Computed values

Q: What does hybrid DFT (HSE06) give for Zr₂Al₄C₅ [R-3m, #166] (r2SCAN structure)?
A: The a-axis ρ₀λ figure of merit in the constant-mean-free-path approximation is 40.8 ×10⁻¹⁶ Ω m², the resistivity–mean free path product for transport along c, constant-λ approximation is 99.9 ×10⁻¹⁶ Ω m² and the ρ·λ (constant-MFP model, with ρ taken as 3/Tr σ) is 50.8 ×10⁻¹⁶ Ω m².

Q: What does DFT (r2SCAN) give for LaNiIn4 [Cmcm] (r2SCAN structure, axes a < c < b)?
A: The a-axis ρ₀λ figure of merit in the constant-mean-free-path approximation is 15.8 ×10⁻¹⁶ Ω m², the ρλ along the b axis at constant λ is 30.1 ×10⁻¹⁶ Ω m², the resistivity–mean free path product for transport along c, constant-λ approximation is 17.8 ×10⁻¹⁶ Ω m² and the ρ·λ (constant-MFP model, with ρ taken as 3/Tr σ) is 19.6 ×10⁻¹⁶ Ω m².

Task: estimate the r2SCAN + SOC result for La₆Ge₃I₅ [C2/m, #12] (r2SCAN structure, axes b < c < a) (remark: without dispersion, so weakly bound layers or chains may lie too far apart).
Answer: ρ·λ (constant-MFP model, with ρ taken as 3/Tr σ) 72.5 ×10⁻¹⁶ Ω m²

Task: estimate the LAK result for CrB-type ZrAl (remark: not checked against measurements).
Answer: a-axis ρ₀λ figure of merit in the constant-mean-free-path approximation 7.30 ×10⁻¹⁶ Ω m², ρλ along the b axis at constant λ 22.3 ×10⁻¹⁶ Ω m², resistivity–mean free path product for transport along c, constant-λ approximation 21.1 ×10⁻¹⁶ Ω m² and direction-averaged ρ₀λ product (constant mean free path approximation) 13.1 ×10⁻¹⁶ Ω m²

Task: estimate the LAK result for Hf2Cd [I4/mmm] (r2SCAN structure).
Answer: a-axis ρ₀λ figure of merit in the constant-mean-free-path approximation 18.4 ×10⁻¹⁶ Ω m², resistivity–mean free path product for transport along c, constant-λ approximation 23.7 ×10⁻¹⁶ Ω m² and ρ·λ (constant-MFP model, with ρ taken as 3/Tr σ) 19.9 ×10⁻¹⁶ Ω m²

Q: What does DFT (r2SCAN) give for Mg₃Pt₂Al [Fd-3m, #227] (r2SCAN structure)?
A: The ρ₀λ figure of merit in the constant-mean-free-path approximation is 17.9 ×10⁻¹⁶ Ω m².

Q: What does hybrid DFT (HSE06) give for CaGa2Al2 [I4/mmm] (r2SCAN structure)?
A: The a-axis ρ₀λ figure of merit in the constant-mean-free-path approximation is 15.2 ×10⁻¹⁶ Ω m², the resistivity–mean free path product for transport along c, constant-λ approximation is 32.6 ×10⁻¹⁶ Ω m² and the ρ·λ (constant-MFP model, with ρ taken as 3/Tr σ) is 18.5 ×10⁻¹⁶ Ω m².

Task: estimate the LAK result for BaIrP [P2₁3, #198] (r2SCAN structure).
Answer: ρ₀λ figure of merit in the constant-mean-free-path approximation 38.2 ×10⁻¹⁶ Ω m²

Q: What does DFT-PBEsol give for TaNi₂ [I4/mmm, #139] (r2SCAN structure) (remark: the lattice has imaginary phonons at 295 K in one or more functionals)?
A: The a-axis ρ₀λ figure of merit in the constant-mean-free-path approximation is 12.1 ×10⁻¹⁶ Ω m², the resistivity–mean free path product for transport along c, constant-λ approximation is 15.1 ×10⁻¹⁶ Ω m² and the ρ·λ (constant-MFP model, with ρ taken as 3/Tr σ) is 13.0 ×10⁻¹⁶ Ω m².

Task: estimate the DFT (r2SCAN) result for Mg₄Rh₇As₆ [Im-3m, #229] (r2SCAN structure).
Answer: ρ₀λ figure of merit in the constant-mean-free-path approximation 28.1 ×10⁻¹⁶ Ω m²

Q: What does LAK give for tantalum dihydride [Fm-3m, #225] (r2SCAN structure)?
A: The ρ₀λ figure of merit in the constant-mean-free-path approximation is 7.17 ×10⁻¹⁶ Ω m².

Task: estimate the DFT-PBEsol result for Sr₃Tl₅ [Cmcm, #63] (r2SCAN structure, axes b < a < c).
Answer: a-axis ρ₀λ figure of merit in the constant-mean-free-path approximation 31.5 ×10⁻¹⁶ Ω m², ρλ along the b axis at constant λ 32.0 ×10⁻¹⁶ Ω m², resistivity–mean free path product for transport along c, constant-λ approximation 24.6 ×10⁻¹⁶ Ω m² and ρ·λ (constant-MFP model, with ρ taken as 3/Tr σ) 28.9 ×10⁻¹⁶ Ω m²